Computed values

Task: estimate the BEEF-vdW result for LiPd2 (Fd-3m, cubic).
Answer: density of states within about 0.4 eV of the Fermi energy 0.520 states/eV per atom

Task: estimate the GGA-PBEsol result for the (010) face of CoNi3Al3 (Imm2, orthorhombic) (film 8.8 angstroms in thickness).
Answer: work function 4.59 eV

Q: What does BEEF-vdW give for ZrMn6AlIn4Sn (P-6m2, hexagonal)?
A: The density of states within about 0.4 eV of the Fermi energy is 1.007 states/eV per atom, the electron spin polarization in an energy window around E_F is -38.26 % and the highest spin moment of any atom is 2.912 Bohr magnetons.

Task: estimate the LDA result for Zn_Al (site 5 of 5) in In2GaAl5As8 (Pm, monoclinic) (on 1 of 10 sublattice sites).
Answer: calculated maximum gap around the Fermi energy 0.729 eV and calculated energy gap between occupied and unoccupied states 0.000 eV

Task: estimate the HSE result for the (10-10) face of Mg2Ir3Sb (P-3m1, trigonal) (film 3.8 angstroms in thickness).
Answer: calculated band gap 0.00 eV

Q: What does HSE give for a slab cut parallel to the (111) plane of Y2Ni6B (ca. 9 Å thick, in the ordered crystal's own setting, outermost Y sites occupied by La)?
A: The calculated band gap is 0.00 eV.

Task: estimate the SCAN+rVV10 result for the (100) face of YRh2B2C (I4/mmm, tetragonal) (film 7.5 angstroms in thickness).
Answer: density of states within about 0.2 eV of the Fermi energy 0.298 states/eV per atom

Q: What does PET-OMat-S (machine-learned potential) give for MgZnSe2 (Pna2_1, orthorhombic)?
A: The G_H is 20.43 GPa, the aggregate Young's modulus Y (VRH) is 53.88 GPa, the Poisson's ratio (Voigt–Reuss–Hill average) is 0.319, the longitudinal sound speed in the polycrystalline material is 4.347 km s⁻¹, the polycrystalline shear wave velocity is 2.242 km s⁻¹ and the θ_D from elastic constants is 254.6 K.

Q: What does GGA-PBEsol give for the (10-10) face of PrAgPb (P6_3mc, hexagonal) (film 8.4 angstroms in thickness) (remark: not the ground state)?
A: The density of states within about 0.2 eV of the Fermi energy is 3.005 states/eV per atom, the electron spin polarization in an energy window around E_F is 72.58 % and the highest spin moment of any atom is 2.255 Bohr magnetons.

Task: estimate the r²SCAN result for Bi substituting for As in TaAs (I41md) (1 in 18).
Answer: substitutional energy 3.13 eV

Task: estimate the SevenNet-l3i5 (machine-learned potential) result for MgPtZn (F-43m, cubic).
Answer: bulk modulus B 94 GPa

Task: estimate the HSEsol+SOC result for the (010) surface of BaZnP (C2/m) (12.5 Å film) (remark: doubtful: this k-mesh is coarse for a metal).
Answer: E_vac − E_CBM 2.43 eV

Q: What does r²SCAN+SOC give for Sc5GeSe5 (C2/m, monoclinic)?
A: The density of states within about 0.4 eV of the Fermi energy is 0.243 states/eV per atom.

Task: estimate the GGA-PBEsol result for Ti substituting for Hf (13-fold site) in Hf3Cu (P4/mmm) (1 in 24).
Answer: density of states within about 0.4 eV of the Fermi energy 0.883 states/eV per atom

Task: estimate the r²SCAN result for Cl substituting for O (site 2 of 2) in a sheet of CoSb2O3Br2 (1 in 12) (remark: not the ground state; doubtful).
Answer: work function 3.96 eV

Task: estimate the HSE result for the (001) face of cupric molybdate-III (film 5.8 angstroms in thickness) (remark: not the ground state).
Answer: E_vac − E_CBM 5.74 eV

Q: What does BLYP give for MgLaCd (Cmcm, orthorhombic) (remark: doubtful: it includes the strain energy of another functional's geometry)?
A: The formation energy is -0.21 eV/atom.

Task: estimate the PBEsol+DMFT result for a slab cut parallel to the (010) plane of Ru2CuAl3 (around 12 Å thick, {110} surface in the parent cubic setting).
Answer: largest screened d-shell local moment in the paramagnetic phase 0.091 Bohr magnetons, largest unscreened (instantaneous) d-shell local moment 1.401 Bohr magnetons and mass enhancement factor 1.116

Task: estimate the r²SCAN result for V_N⁰ in Zr6C3N2 (C2/m, monoclinic) (33-site supercell, all Δμ = 0 relative to the elemental phases).
Answer: formation energy 3.99 eV

Q: What does r²SCAN+SOC give for the (001) face of Ti5NbRu6 (Immm, orthorhombic) (film 13.0 angstroms in thickness) (remark: doubtful: it includes the strain energy of another functional's geometry)?
A: The surface formation energy is 2.68 J m-2.

Task: estimate the SOGGA result for Bi_Te (site 3 of 6) in Cd4Zn3SeTe6 (R3m, rhombohedral) (on 1 of 18 sublattice sites) (remark: doubtful: the moment doesn't fit the electron count, so bands are partly filled on this k-mesh).
Answer: total spin magnetic moment of the cell 0.556 Bohr magnetons and highest spin moment of any atom 0.118 Bohr magnetons

Task: estimate the r²SCAN+D3(BJ) result for a sheet of SiBiTe3 (P-31m) (1 layer).
Answer: valence band maximum below the vacuum level 5.50 eV

Q: What does LDA give for F_i⁰ in Rb2KAs (P6_3/mmc, hexagonal) (32-site supercell, all Δμ = 0 relative to the elemental phases) (remark: doubtful: it includes the strain energy of another functional's geometry)?
A: The formation energy is -4.74 eV.

Task: estimate the N12 result for V_Ag⁰ in Au2Ag (I4_1/amd, tetragonal) (24-atom supercell, Au-rich conditions) (remark: doubtful: it includes the strain energy of another functional's geometry).
Answer: formation energy 0.88 eV

Q: What does GGA-PBEsol give for Ta_Hf (site 3 of 3) in Hf5Ti2C7 (P-1, triclinic) (on 1 of 10 sublattice sites)?
A: The density of states within about 0.4 eV of the Fermi energy is 0.168 states/eV per atom.

Task: estimate the OFR2 result for Hf3Pt2NiAl3 (P-62m, hexagonal).
Answer: V/N 16.5 Å^3/atom

Task: estimate the HSE result for Ag_Zn in FrZnAs (P-6m2, hexagonal) (on 1 of 12 sublattice sites).
Answer: substitutional energy 1.21 eV

Q: What does r²SCAN+rVV10+SOC give for the (10-10) face of Ti6ZnTe2 (P-62m, hexagonal) (film 12.2 angstroms in thickness)?
A: The density of states within about 0.2 eV of the Fermi energy is 1.199 states/eV per atom.

Task: estimate the HSE result for the (11-20) face of RbLi2InCl6 (R-3, rhombohedral) (film 6.4 angstroms in thickness).
Answer: surface formation energy 0.14 J m-2

Task: estimate the r²SCAN result for the (11-20) surface of HgGe2S2 (R-3m) (3.6 Å film).
Answer: calculated band gap 0.58 eV

Task: estimate the SCAN result for hexagonal magnesium diboride.
Answer: density of states within about 0.4 eV of the Fermi energy 0.214 states/eV per atom

Q: What does GGA-PBEsol give for a neutral Zr vacancy in ZrTi2N3 (P-3m1) (48-atom cell, from the pure elements)?
A: The formation energy is 3.22 eV.